{"formula": "Ga dangling bond (backed by three As) with Si in place of the Ga near the interface of Al2O3 on In0.5Ga0.5As(110)", "case": "lower In0.5Ga0.5As (110) face against Al2O3, interface 2, 0.8 Å into In0.5Ga0.5As", "xc": "DFT (r2SCAN)", "remark": "one site in one model; one charge is only metastable; the same calculation in HSE06 missed its lab check", "(+2/+1) charge transition level above the VBM of In0.5Ga0.5As [eV]": -0.10, "(+1/0) charge transition level above the VBM of In0.5Ga0.5As [eV]": 0.32}